Simulation summary

Ga2AlN3 [I-4m2], -1% biaxial strain in the (001) plane by GGA-PBEsol → elastic constant C33 293.9 GPa, elastic constant C44 158.4 GPa, E(ε) − E(0) 2.116 meV/atom, average in-plane stress (σ_xx + σ_yy)/2 (tensile > 0) -2.741 GPa, Hill-averaged Poisson ratio 0.270, polycrystalline P-wave velocity 8.126 km/s